First-principles data

Task: estimate the r2SCAN meta-GGA result for tetragonal La4Cu2O (space group #139).
Answer: density 6.49 g/cm³, energy above competing phases 45 meV/atom, cohesive energy 4.69 eV/atom and states at Fermi level 0.88 per eV per atom

Task: estimate the r2SCAN+rVV10 result for the (31-1) facet of monoclinic carbon tetrafluoride (CF4) (space group #15).
Answer: surface energy 0.10 J/m2

Task: estimate the r2SCAN meta-GGA result for rhombohedral BaGe7P12 (space group #148).
Answer: shear modulus 38 GPa and Young's modulus 90 GPa

Task: estimate the r2SCAN meta-GGA result for the (110) facet of tetragonal tantalum arsenide (TaAs) (space group #109).
Answer: work function 4.13 eV

Q: What does diffusion Monte Carlo on cohesion (with LDA's fixed nodes) give for orthorhombic Ca2PN3 (space group #64)?
A: The cohesive energy by diffusion Monte Carlo is 4.84 eV per atom.

Q: What does r2SCAN+rVV10 give for tetragonal Ag3SiTe4 (space group #121)?
A: The density is 5.97 g/cm³, the energy above competing phases is 30 meV/atom, the cohesive energy is 3.09 eV/atom and the states at Fermi level is 0.74 per eV per atom.

Task: estimate the DFT (PBEsol) result for trigonal Tl2SnSb2Se6 (space group #162).
Answer: shear modulus 17 GPa and Young's modulus 43 GPa

Task: estimate the HSE06 hybrid DFT result for tetragonal ordered Ga0.5Al0.5Sb (space group #115).
Answer: calculated band gap 1.07 eV